DFT results

At the a collision-limit estimate on ωB97M(2)//PBE0-D3(BJ) level, the gas-phase reaction GaCl(OH)2 → GaCl(OH) + OH (remark: not checked against measurements) shows a log10 of an upper bound on the high-pressure rate constant in s⁻¹ (200 °C) of -28.4, a log10 of an upper bound on the high-pressure rate constant in s⁻¹ (300 °C) of -20.2 and a log10 of an upper bound on the high-pressure rate constant in s⁻¹ (400 °C) of -14.5.
At the a collision-limit estimate on ωB97M-V//PBE0-D3(BJ) level, the gas-phase reaction InCl2(OSiH3) → InCl2 + OSiH3 (remark: not checked against measurements) shows a log10 of an upper bound on the high-pressure rate constant in s⁻¹ (200 °C) of -20.9, a log10 of an upper bound on the high-pressure rate constant in s⁻¹ (300 °C) of -14.0 and a log10 of an upper bound on the high-pressure rate constant in s⁻¹ (400 °C) of -9.1.
According to a collision-limit estimate on PBE0-D3(BJ), the gas-phase reaction Ba(OH)2 → Ba(OH) + OH (remark: not checked against measurements) has a log10 of an upper bound on the high-pressure rate constant in s⁻¹ (200 °C) of -30.2, a log10 of an upper bound on the high-pressure rate constant in s⁻¹ (300 °C) of -22.1 and a log10 of an upper bound on the high-pressure rate constant in s⁻¹ (400 °C) of -16.3.
According to a collision-limit estimate on r²SCAN-D4//PBE0-D3(BJ), the gas-phase reaction SiH2(PH3) → SiH2 + PH3 (remark: not checked against measurements) has a log10 of an upper bound on the high-pressure rate constant in s⁻¹ (200 °C) of 3.1, a log10 of an upper bound on the high-pressure rate constant in s⁻¹ (300 °C) of 5.5 and a log10 of an upper bound on the high-pressure rate constant in s⁻¹ (400 °C) of 7.1.
According to a collision-limit estimate on CCSD(T)//PBE0-D3(BJ), the gas-phase reaction Hf(iBu)(OMe)3 → Hf(OMe)3 + iBu (remark: not checked against measurements) has a log10 of an upper bound on the high-pressure rate constant in s⁻¹ (200 °C) of -11.9, a log10 of an upper bound on the high-pressure rate constant in s⁻¹ (300 °C) of -6.0 and a log10 of an upper bound on the high-pressure rate constant in s⁻¹ (400 °C) of -1.8.
According to a collision-limit estimate on r²SCAN-D4//PBE0-D3(BJ), the gas-phase reaction Sb(OSiMe3)3 → Sb(OSiMe3)2 + OSiMe3 (remark: not checked against measurements) has a log10 of an upper bound on the high-pressure rate constant in s⁻¹ (200 °C) of -21.2, a log10 of an upper bound on the high-pressure rate constant in s⁻¹ (300 °C) of -13.8 and a log10 of an upper bound on the high-pressure rate constant in s⁻¹ (400 °C) of -8.6.
At the a collision-limit estimate on ωB97M(2)//PBE0-D3(BJ) level, the gas-phase reaction GaMe2(NSi2H6) → GaMe2 + NSi2H6 (NSi2H6: disilylamido) (remark: not checked against measurements) shows a log10 of an upper bound on the high-pressure rate constant in s⁻¹ (200 °C) of -27.8, a log10 of an upper bound on the high-pressure rate constant in s⁻¹ (300 °C) of -19.5 and a log10 of an upper bound on the high-pressure rate constant in s⁻¹ (400 °C) of -13.8.
At the a collision-limit estimate on r²SCAN-D4//PBE0-D3(BJ) level, the gas-phase reaction In(OMe) → In + OMe (remark: not checked against measurements; spin-orbit coupling is treated only roughly) shows a log10 of an upper bound on the high-pressure rate constant in s⁻¹ (200 °C) of -19.8, a log10 of an upper bound on the high-pressure rate constant in s⁻¹ (300 °C) of -13.6 and a log10 of an upper bound on the high-pressure rate constant in s⁻¹ (400 °C) of -9.2.
At the a collision-limit estimate on CCSD(T)//PBE0-D3(BJ) level, the gas-phase reaction W(CO)5(OH2) → W(CO)5 + H2O (remark: not checked against measurements) shows a log10 of an upper bound on the high-pressure rate constant in s⁻¹ (200 °C) of 6.9, a log10 of an upper bound on the high-pressure rate constant in s⁻¹ (300 °C) of 8.6 and a log10 of an upper bound on the high-pressure rate constant in s⁻¹ (400 °C) of 9.7.
At the a collision-limit estimate on ωB97M(2)//PBE0-D3(BJ) level, the gas-phase reaction BBr3 → BBr2 + Br (remark: not checked against measurements) shows a log10 of an upper bound on the high-pressure rate constant in s⁻¹ (200 °C) of -28.6, a log10 of an upper bound on the high-pressure rate constant in s⁻¹ (300 °C) of -20.6 and a log10 of an upper bound on the high-pressure rate constant in s⁻¹ (400 °C) of -15.0.
At the a collision-limit estimate on ωB97M(2)//PBE0-D3(BJ) level, the gas-phase reaction BH2(NMe2) → BH(NMe2) + H (remark: not checked against measurements) shows a log10 of an upper bound on the high-pressure rate constant in s⁻¹ (200 °C) of -32.1, a log10 of an upper bound on the high-pressure rate constant in s⁻¹ (300 °C) of -23.5 and a log10 of an upper bound on the high-pressure rate constant in s⁻¹ (400 °C) of -17.4.
According to a collision-limit estimate on CCSD(T)//PBE0-D3(BJ), the gas-phase reaction YCp2(NCO) → YCp2 + NCO (remark: not checked against measurements; the program warned about an electronic state) has a log10 of an upper bound on the high-pressure rate constant in s⁻¹ (200 °C) of -40.8, a log10 of an upper bound on the high-pressure rate constant in s⁻¹ (300 °C) of -30.5 and a log10 of an upper bound on the high-pressure rate constant in s⁻¹ (400 °C) of -23.3.
At the a collision-limit estimate on r²SCAN-D4//PBE0-D3(BJ) level, the gas-phase reaction GeCp2 → GeCp + Cp (remark: not checked against measurements) shows a log10 of an upper bound on the high-pressure rate constant in s⁻¹ (200 °C) of -8.8, a log10 of an upper bound on the high-pressure rate constant in s⁻¹ (300 °C) of -3.9 and a log10 of an upper bound on the high-pressure rate constant in s⁻¹ (400 °C) of -0.4.
At the a collision-limit estimate on PBE0-D3(BJ) level, the gas-phase reaction Al(thd)3 → Al(thd)2 + thd (thd: 2,2,6,6-tetramethyl-3,5-heptanedionato) (remark: not checked against measurements) shows a log10 of an upper bound on the high-pressure rate constant in s⁻¹ (200 °C) of -26.6, a log10 of an upper bound on the high-pressure rate constant in s⁻¹ (300 °C) of -18.0 and a log10 of an upper bound on the high-pressure rate constant in s⁻¹ (400 °C) of -12.0.
According to a collision-limit estimate on PBE0-D3(BJ), the gas-phase reaction SbCl2(OEt) → SbCl2 + OEt (remark: not checked against measurements) has a log10 of an upper bound on the high-pressure rate constant in s⁻¹ (200 °C) of -12.0, a log10 of an upper bound on the high-pressure rate constant in s⁻¹ (300 °C) of -6.4 and a log10 of an upper bound on the high-pressure rate constant in s⁻¹ (400 °C) of -2.5.
According to a collision-limit estimate on r²SCAN-D4//PBE0-D3(BJ), the gas-phase reaction Rh(thd)(CO)2 → Rh(thd)(CO) + CO (thd: 2,2,6,6-tetramethyl-3,5-heptanedionato) (remark: not checked against measurements) has a log10 of an upper bound on the high-pressure rate constant in s⁻¹ (200 °C) of -8.1, a log10 of an upper bound on the high-pressure rate constant in s⁻¹ (300 °C) of -3.5 and a log10 of an upper bound on the high-pressure rate constant in s⁻¹ (400 °C) of -0.3.